DFT results

[RPBE on r2SCAN geometries] TaB2 in P6/mmm, no. 191, vacancy-mediated migration of Re, occupying the Ta lattice site, associated with a missing Ta atom (remark: the same calculation in r2SCAN missed its lab check): activation energy for diffusion with a frozen-in vacancy concentration = 4.70 eV
[PBEsol on r2SCAN geometries] NbC in Fm-3m, Os migration by the vacancy mechanism, on C's site, paired with a vacancy of C (remark: the same calculation in r2SCAN missed its lab check; the ideal crystal is unstable in this method): activation energy for diffusion with a frozen-in vacancy concentration = 2.27 eV
[RPBE on r2SCAN geometries] Al3Ni2 in P-3m1, no. 164, vacancy-mediated migration of Li, occupying the Al lattice site, associated with a missing Al atom (remark: the same calculation in r2SCAN missed its lab check; an upper bound): activation energy for diffusion with a frozen-in vacancy concentration = 0.69 eV
[PBEsol on r2SCAN geometries] NiSi in Pnma, no. 62, vacancy-mediated migration of Rh, substitutional on the Ni site, paired with a Ni vacancy, b < a < c setting (remark: the same calculation in r2SCAN missed its lab check): activation energy for diffusion with a frozen-in vacancy concentration = 2.46 eV